First-principles data

When HfZrO4 [P21/c, #14] is calculated with HSE06, the calculated lowest direct bandgap is 5.37 eV and the calculated Eg^SOC is 5.36 eV.